* Mo-site-doped 2H-MoTe2 (P63/mmc) with an atomic ratio Nb/(Mo + Nb) of 2% (2.6×10²⁰ cm⁻³), ordered uncharged dopants in a bulk layered crystal, r2SCAN+rVV10-optimized lattice of the undoped material, spin-orbit effects ignored: TASK on r2SCAN+rVV10 geometries (remark: not checked against measurements) K conduction valley energy referenced to the CBM in the undoped host 0.026 eV, variation with doping of Ec,K − E_CBM 0.006 eV, undoped-host depth of the valence-band extremum at K below the valence-band edge 0.038 eV, shift on doping of the K hole-valley depth below the valence band maximum -0.012 eV
* Mo-site-doped 2H-MoTe2 (P63/mmc) with an atomic ratio Ru/(Mo + Ru) of 4.17% (5.4×10²⁰ cm⁻³), bulk layered, fixed cell of the undoped crystal (r2SCAN+rVV10), periodic neutral dopants, C2v site, SOC excluded: LAK on r2SCAN+rVV10 geometries (remark: not checked against measurements; another form is close in energy, and other methods may prefer it) K conduction valley energy referenced to the CBM in the undoped host 0.172 eV, variation with doping of Ec,K − E_CBM -0.035 eV, undoped-host depth of the valence-band extremum at K below the valence-band edge 0.025 eV, shift on doping of the K hole-valley depth below the valence band maximum 0.001 eV